HSE06 gives Cr_Zr in monoclinic zirconia (P2_1/c) (charge 0, spin 1, about C1 symmetry, nucleus: O with 1 Cr at 2.02 Å and 3 Zr at 2.19 to 2.30 Å, 2.02 Å from the atom with the most spin) a ¹⁷O A_iso of 1.83 MHz, an anisotropic ¹⁷O hyperfine coupling constant b (A∥ = a + 2b) of 2.45 MHz, a ¹⁷O NQCC of -2.19 MHz, an asymmetry parameter η of 0.45, a Voronoi spin population of the atom of -0.015 electrons and a Ns↑ − Ns↓ in the atom's PAW sphere of -0.001 electrons.

DD-r2SCAN + one-dimensional multiphonon theory with HSE06 coupling gives Co_Ge in tetragonal germanium dioxide (net spin 2 μB at charge -1 and 3 μB at charge -2, in a metastable form at charge -1) (remark: a lower electronic state was found; other routes probably dominate; such values missed their lab check badly, and real capture can be far faster) an electron capture cross-section σn at 300 K via direct multiphonon emission, defect charge q = -1 before capture of 1.6e-22 cm².

PBEsol at r2SCAN's lattice predicts that the F_O–H_i center in B1 magnesium oxide (charge 0, C3v symmetry, local vibrational mode: the 2nd highest of 2) has a harmonic frequency ω of 1296 1/cm.

r2SCAN predicts that an O atom (bonded to 3 Ga; 3.21 Å from the defect) at an O vacancy (charge +2; the missing O was bonded to 3 Ga; nearest metals Ga at 2.1 Å, Ga at 2.2 Å, Ga at 3.0 Å, Ga at 3.1 Å and Ga at 3.3 Å) in amorphous Ga2O3 (remark: such values missed their lab check; a learned potential made the glass) has a ¹⁷O quadrupolar coupling constant C_Q of 5.90 MHz and an electric field gradient asymmetry parameter of 0.49.

r2SCAN+rVV10 + harmonic transition-state theory on rescaled r2SCAN geometries and vibrations gives interstitial S (S_i) diffusion in Ru2Al3 (I4/mmm) (in the fastest direction, within the (001) plane, under 1 bar each of H2S and H2, as if the solution stayed dilute and no compound formed) (remark: not checked against measurements) a common logarithm of the permeability coefficient in atoms per metre per second at 100 °C of -43.9, a common logarithm of the permeability coefficient in atoms per metre per second at 400 °C of -15.8 and a common logarithm of the permeability coefficient in atoms per metre per second at 800 °C of -2.7.

ωB97X-D3(BJ) gives the reactant complex of the gas-phase ligand exchange In(CH3)3 + SiCl(CH3)3 → In(CH3)2Cl + Si(CH3)4 (singlet) an entropy relative to the separated reactants at 298 K and 1 bar of -164.2 J/(mol K) and a sum of Hirshfeld charges on the atoms of the first reactant of -0.18 e.

LAK on r2SCAN geometries gives an O atom (bonded to 4 In; 3.58 Å from the defect) at interstitial H (charge -1; as H on metal; nearest metals In at 1.8 Å, In at 2.0 Å, Ga at 3.2 Å, Zn at 3.3 Å and Ga at 3.5 Å) in amorphous In-Ga-Zn-O (In:Ga:Zn = 3:1:1) (remark: such values missed their lab check; a learned potential made the glass; usually not the lowest form at this charge) a ¹⁷O quadrupolar coupling constant C_Q of 2.25 MHz.

HSE06 ΔSCF on r2SCAN+rVV10 geometries predicts that a C atom (in C9H17N2Zr; bonded to H, 2 C and Zr; one of 5 alike) of the adsorbed product of the step O-H* + ZrCp(NMe2)3 → O-Zr(C5H5)(NMe2)2* + HNMe2 on HfO2(-111) (monoclinic, hydroxylated, 2.3 terminal OH + 2.3 bridging OH + 2.3 H2O per nm²) (coverage 0.76 per nm²) (remark: its lab check passed, but had no case like this; the product may have lower forms) has a BE(C 1s) relative to E_vac of the surface prior to adsorption (single-line experimental calibration) of 289.45 eV.

HSE06 predicts that Si on Al's site in theta-Al2O3 (C2/m) (charge 0, spin 1/2, on the Al site with 4 O at a mean 1.77 Å, about C1 symmetry, nucleus: O with 3 Al at 1.77 to 1.85 Å, 3.22 Å from the atom with the most spin) (remark: this charge is never the stable one) has a local p-channel spin population (PAW-sphere projection) of 0.016 electrons.

BEEF-vdW on rev-vdW-DF2 geometries gives an ordered monolayer of the carboxylic acid C12H24O3 (R-COOH → RCOO* + ½ H2, R = 11-hydroxyundecyl) on bare TiN(100) (4.48 molecules per nm², 2 per cell) (remark: not checked against measurements) a reaction energy per molecule relative to the uncoated surface and gas-phase molecules (negative = favorable) of -2.92 eV and a work function of the surface without the monolayer of 3.14 eV.

transition-state theory on r2SCAN+rVV10 gives the reaction O-H* + Ta(NMe2)5 → O-Ta(NMe2)4* + HNMe2 (first ligand exchange) on hydroxylated hexagonal La2O3(0001), with 10.0 OH per nm² (1.20 nm² cell) (remark: this method missed its lab check on barriers) a log₁₀ of the first-order rate constant for reaction from the adsorbed state, in s⁻¹, at 100 °C of 10.6, a log₁₀ of the first-order rate constant for reaction from the adsorbed state, in s⁻¹, at 200 °C of 11.1, a log₁₀ of the first-order rate constant for reaction from the adsorbed state, in s⁻¹, at 300 °C of 11.4 and a log₁₀ of the first-order rate constant for reaction from the adsorbed state, in s⁻¹, at 400 °C of 11.6.

RPBE on r2SCAN geometries predicts that Bi diffusion by exchange with a vacancy in molybdenum (Im-3m) (on Mo's site, paired with a vacancy of Mo) (remark: not checked against measurements) has a migration energy for three-dimensional diffusion of 1.79 eV, an energy of the highest solute–vacancy exchange transition state above the lowest-energy solute–vacancy pair of 0.28 eV and an Eb(solute–vacancy), with Eb > 0 for attraction of 0.98 eV.